{"formula": "Mo3Si", "sg": "Pm-3n", "case": "V_Si–Br complex, Br neighboring 12 Mo, incl. Si vacancy formation, μ_Br from HBr with H2 as product, μ_Si from pure Si", "xc": "PBEsol on rescaled r²SCAN geometries", "remark": "not checked against measurements", "solution energy (without zero-point energy) [eV]": 5.61, "solution energy (with zero-point energy from r2SCAN) [eV]": 5.60}
{"formula": "amorphous In-Ga-Zn oxide (In:Ga:Zn = 3:2:1)", "case": "O atom (bonded to 4 In; 3.36 Å from the defect) at interstitial H (charge +1; as a hydroxyl; nearest metals In at 2.5 Å, In at 2.5 Å, In at 2.6 Å, In at 3.1 Å and Ga at 3.3 Å)", "xc": "DFT-r2SCAN", "remark": "not checked against measurements; a learned potential made the glass; without the cell's charged background, about 0.2 eV higher per unit of positive charge; with the core hole its sign may differ", "initial-state O 1s binding-energy shift (relative to its element's mean in the defect-free film) [eV]": -0.16, "initial-state O 1s binding-energy shift (relative to the same atom without the defect) [eV]": 0.02}
{"formula": "HfS2:Nb (space group P-3m1) with Nb substituting 4.17% of Hf, [Nb_Hf] = 6.2×10²⁰ cm⁻³", "case": "bulk layered crystal, periodic array of neutral dopants, at the undoped r2SCAN+rVV10 lattice, site symmetry 2/m", "xc": "r²SCAN+rVV10", "remark": "not checked against measurements; another form is close in energy, and other methods may prefer it", "mean nearest-neighbor distance of Nb [Å]": 2.512, "shortest nearest-neighbor distance of Nb [Å]": 2.478, "longest nearest-neighbor distance of Nb [Å]": 2.529, "displacement of Nb from the lattice site [Å]": 0.00, "magnetic moment per dopant [μB]": 1, "mean nearest-neighbor distance of the replaced atom in the undoped host [Å]": 2.539}
{"formula": "gas-phase ion-pair formation e⁻ + Se(NHMe)(NEtMe) → Se(NEtMe)⁻ + NHMe⁺ (rearranged) + e⁻", "xc": "r²SCAN-D4//ωB97X-D3(BJ)", "remark": "not checked against measurements", "thermochemical threshold energy at 0 K [eV]": 6.58}
{"formula": "first intermediate of Si-Si bond rupture in the silicon model cluster SiH2(SiH3)-SiH3 by OH⁻ in water", "case": "4 further explicit waters, etchant at 1 mol/L, associative path; at this point: adduct", "xc": "B3LYP-D4/C-PCM", "Si-Si distance (bond to the leaving group) [Å]": 2.348, "Si-O distance (new bond) [Å]": 1.916, "angle between the new bond and the bond to the leaving group [degrees]": 95}
{"formula": "amorphous mixed oxide of indium, gallium and zinc in the atomic proportions 1:1:4", "case": "O atom (bonded to 1 In and 3 Zn; 3.07 Å from the defect) at an O vacancy (charge 0; the missing O was bonded to 4 Zn; nearest metals Zn at 1.6 Å, Zn at 1.9 Å, Zn at 1.9 Å, Zn at 3.0 Å and In at 3.6 Å)", "xc": "LAK on r²SCAN geometries", "remark": "such values missed their lab check; a learned potential made the glass", "quadrupole coupling C_Q of ¹⁷O [MHz]": -1.58}
{"formula": "loss of one Cl atom from adsorbed MoCl4 to the Mo(321) surface, leaving MoCl3* and Cl*, at a CO precoverage of 7.2 per nm²", "case": "A = 1.11 nm²", "xc": "harmonic transition-state theory on optB88-vdW//rev-vdW-DF2", "remark": "the same calculation in rev-vdW-DF2 missed its lab check on clean surfaces' barriers; the layer rearranges into a higher form than its reference, and a lower one may exist; only an estimate, as no saddle converged; may be too fast, as any rise to the separated fragments isn't counted; further bonds break past the saddle", "log10 of the forward rate constant in s⁻¹ (200 °C)": 8.1, "log10 of the forward rate constant in s⁻¹ (300 °C)": 8.9, "log10 of the forward rate constant in s⁻¹ (400 °C)": 9.4, "log10 of the reaction probability per collision from the gas (300 °C, if the layer doesn't block it)": 0.0}
{"formula": "(0001)-oriented β-Si3N4 with surface concentrations of 6.0 × 10¹⁴ NH2/cm² and 6.0 × 10¹⁴ NH/cm²", "case": "N atom (in H8NSi3; bonded to 3 Si) of the adsorbed product of the step N-H* + SiH3(NSi2H6) → N-SiH2(NSi2H6)* + H2, at a coverage of 0.67/nm²", "xc": "r²SCAN on r²SCAN+rVV10 geometries", "remark": "the product may have lower forms", "Bader charge of N (ground state) [e]": -2.32, "Bader charge of N (with the core hole, counting its charge) [e]": -1.74, "adsorbate's gain of Bader electrons with the core hole (which overstates the charge transfer)": 0.12}
{"formula": "wurtzite GaN", "case": "pair made of gallium-site indium and interstitial fluorine, charge 0, spin 1/2, about C1 symmetry, nucleus: Ga with 4 N at 1.93 to 1.95 Å, 4.54 Å from the atom with the most spin", "xc": "DFT-HSE06", "remark": "this charge is never the stable one; the isotropic part lacks core polarization", "principal ⁶⁹Ga hyperfine value (smallest in size) [MHz]": 13.2, "principal ⁶⁹Ga hyperfine value (middle in size) [MHz]": 13.3, "principal ⁶⁹Ga hyperfine value (largest in size) [MHz]": 22.6}
{"formula": "S on C's site with added H near the interface of SiO2 on 4H-SiC(11-20)", "case": "2.2 Å into the 4H-SiC from interface 1", "xc": "DFT-HSE06", "remark": "one site in one model; shallow levels aren't counted; includes a wider rearrangement of the stack", "stable charge with the Fermi level at the VBM of 4H-SiC [e]": 2, "stable charge with the Fermi level at the CBM of 4H-SiC [e]": -1}
{"formula": "In replacing P near the interface between pseudomorphic In0.5Ga0.5As and the InP(001) substrate", "case": "8.1 Å from interface 1 on the InP side, site with 4 In neighbors", "xc": "DFT-HSE06", "remark": "one site in one model", "net spin moment (charge state -1) [μB]": 1, "length of the In atom's shortest bond, to In (charge state -1) [Å]": 2.660, "intrinsic atomic orbital (IAO) charge of the In atom (charge state -1) [e]": -0.32, "largest Hirshfeld spin of one atom, on In (charge state -1) [μB]": 0.26}
{"formula": "amorphous Ga-Zn oxide (Ga:Zn = 2:1)", "case": "O atom (bonded to 2 Ga and 1 Zn at 1.84 to 2.00 Å), defect-free, quenched sample 5", "xc": "r²SCAN with semicore states", "remark": "such values missed their lab check; a learned potential made the glass", "quadrupole coupling C_Q of ¹⁷O [MHz]": 5.28}
{"formula": "gaseous CoFCl(tmeda)", "case": "name: chlorofluoro(tetramethylethylenediamine)cobalt", "xc": "ωB97M-V//ωB97X-D3(BJ)", "remark": "not checked against measurements", "vertical ionization energy [eV]": 8.03, "adiabatic ionization energy [eV]": 7.70, "adiabatic electron affinity (the anion is in loosely held pieces) [eV]": 0.31, "anion vertical detachment energy (the anion is in loosely held pieces) [eV]": 2.59}
{"formula": "clean Cu(100)", "case": "C atom (bonded to 3 H and N; one of 4 alike) of intact adsorbed SiMe2(NMe2)2, at a coverage of 0.99/nm²", "xc": "PBEsol ΔSCF on r²SCAN+rVV10 geometries", "remark": "its lab check passed, but had no case like this; the hole is probably overscreened in this small cell", "core-level C 1s binding energy (from the Fermi level, calibrated to one measured line) [eV]": 285.88}
{"formula": "added Rh atom in a-CaMgSi2O6", "case": "q = +1, mean over supercells", "xc": "r²SCAN+rVV10 on r²SCAN geometries", "remark": "not checked against measurements; a learned potential made the glass; a lower path may be missing", "barrier to migrate 10 Å from its lowest site [eV]": 2.03}
{"formula": "amorphous Ga-Zn-O with Ga:Zn = 1:2", "case": "O atom (bonded to 2 Ga and 1 Zn; 3.29 Å from the defect) at an O vacancy (charge 0; the missing O was bonded to 1 Ga and 3 Zn; nearest metals Zn at 1.4 Å, Ga at 1.7 Å, Zn at 2.5 Å, Zn at 2.7 Å and Zn at 2.8 Å)", "xc": "DFT-r2SCAN", "remark": "such values missed their lab check; a learned potential made the glass", "quadrupole coupling C_Q of ¹⁷O [MHz]": 4.44, "field-gradient asymmetry η": 0.74}
{"formula": "polar orthorhombic (Pca21) Hf0.5Zr0.5O2 with Y on 12.5% of the cation sites and compensating vacancies on 3.12% of the O sites", "case": "clamped to the polar phase's (001) plane at 0% biaxial strain, in its own lowest orientation, one quasi-random Hf14Zr14Y4O62 cell", "xc": "r²SCAN+rVV10", "mean Bader charge of Y [e]": 2.25, "mean Bader charge of Hf [e]": 2.72, "mean Bader charge of Zr [e]": 2.68, "mean Bader charge of O [e]": -1.36}
{"formula": "amorphous SiO2 with 4.1 F per nm²", "case": "etch step (*O)SiF3 + Cl2(g) → *OCl + SiClF3(g) (Cl2 breaking the last Si-O back bond; once the site has reacted with 1 HF), at a site where one Si atom starts bonded to F at 1.56, F at 1.56, F at 1.57, O at 1.60 Å, 1.45 nm² cell", "xc": "r²SCAN+rVV10", "remark": "one patch of a glass that a learned potential made; one site of one small amorphous model; the surface is metastable, as it has a lower form", "Si-Cl distance at the transition state (a bond that the reaction forms) [Å]": 2.26, "O-Cl distance at the transition state (a bond that the reaction forms) [Å]": 2.03, "Cl-Cl distance at the transition state (a bond that the reaction breaks) [Å]": 2.83, "Si-O distance at the transition state (a bond that the reaction breaks) [Å]": 1.77, "lower bound on the transition state's imaginary frequency [cm-1]": 1004}
{"formula": "the second transition state in the aqueous cleavage of the Si-Si bond of SiF2-Si on an edge of a ten-atom cage cut from silicon and capped with H, as on a (100) face (a cluster model of silicon) by OH⁻ with N(CH3)4⁺", "case": "3 further explicit waters, etchant at 1 mol/L, its parts already together, associative path; at this point: Si-Si breaks", "xc": "ωB97M-V/SMD//B3LYP-D4", "Si-Si Wiberg bond order (bond to the leaving group)": 0.10, "intrinsic atomic orbital charge on the central Si [e]": 1.61, "intrinsic atomic orbital charge on the leaving Si [e]": -0.43}
{"formula": "antipolar orthorhombic (Pbca) ZrO2 with In on 6.25% of the cation sites and compensating vacancies on 1.56% of the O sites", "case": "clamped to the polar phase's (111) plane at -2% biaxial strain, in its own lowest orientation, one quasi-random Zr30In2O63 cell", "xc": "HSE06 on r²SCAN+rVV10 geometries", "remark": "not checked against measurements", "highest filled level relative to the polar Pca21 film's (aligned at the anions) [eV]": -0.11, "lowest empty level relative to the polar Pca21 film's (aligned at the anions) [eV]": -0.21}
{"formula": "monoclinic Ga2O3", "case": "gallium-site lead, 6-fold O-coordinated Ga site, mean distance 2.00 Å, total magnetic moment 1 μB for q = 0 and 0 μB for q = -1", "xc": "DFT-HSE06", "remark": "one charge is never the lowest (negative U)", "mass-weighted displacement ΔQ between the charge states (0/-1) [amu^½ Å]": 2.23, "largest displacement of an atom between the charge states (0/-1) [Å]": 0.20}
{"formula": "S-substituted polar orthorhombic HfO2 (Pca2_1) with S on 3.12% of the anion sites", "case": "homogeneous switching, Pca2_1 → Pbcm → Pca2_1 with O crossing the cation planes, stress-free Hf32O62S2 cell", "xc": "r²SCAN+rVV10", "mean travel of the anions relative to the cations [Å]": 0.622, "effective charge of an anion over its travel [e]": -2.06}
{"formula": "one palladium atom incorporated on the cobalt sublattice of CoSi at 0.9 Å below the Co/Si-terminated (100) face", "xc": "BEEF-vdW on rescaled rev-vdW-DF2 geometries", "remark": "the same calculation in rev-vdW-DF2 missed its lab check on pure metals", "segregation energy (from the like site 4.3 Å deep, negative if this site is favored) [eV]": -0.64}
{"formula": "reactant complex of the gas-phase oxidative addition MoCp2 + N2H4 → Mo(NH2)2Cp2", "case": "S = 1", "xc": "ωB97X-D3(BJ)", "N-N distance (bond that the reaction breaks) [Å]": 1.43, "N-N Mayer bond order (bond that the reaction breaks)": 1.10, "Mo-N distance (shorter bond that the reaction forms) [Å]": 3.92, "Mo-N Mayer bond order (shorter bond that the reaction forms)": 0.00, "Mo-N distance (longer bond that the reaction forms) [Å]": 3.94, "Mo-N Mayer bond order (longer bond that the reaction forms)": 0.00}